Simulation summary

gas-phase protolysis Hf(N(CH3)2)4 + (CH3)3CNH2 → Hf((CH3)3CNH)(N(CH3)2)3 + HN(CH3)2 by ωB97X-D3(BJ) => Hf-N distance (new bond in the first product) 2.06 Å, Hf-N Mayer bond order (new bond in the first product) 1.06, Hirshfeld charge on the Hf in the first product 0.69 e, H-N distance (new bond in the second product) 1.01 Å, H-N Mayer bond order (new bond in the second product) 0.98